Calculated properties

DFT (r2SCAN) gives MgTeO4 [P21/c] a mean electron mass of 0.46 m_e. HSE06 with spin-orbit coupling where it matters predicts that BaSrSnO4 [I4mm, #107] (carriers: electrons) has a mean electron mass of 0.37 m_e. DFT (r2SCAN) gives NaMnSb [P4/nmm, #129] a mean electron mass of 1.17 m_e. DFT (r2SCAN) gives Li2Hg2AlP3 [Imm2, #44] a mean electron mass of 0.11 m_e. r2SCAN+rVV10 gives Nb2O3Br3 [C2, #5] a mean electron mass of 0.89 m_e. DFT (r2SCAN) predicts that germanous chloride (GeCl2) [P41212, #92] has a mean electron mass of 0.73 m_e. DFT (r2SCAN) gives SiSeS [I212121, #24] a mean electron mass of 0.55 m_e. r2SCAN+rVV10 gives MgS2 [Pnnm, #58] a mean electron mass of 0.67 m_e.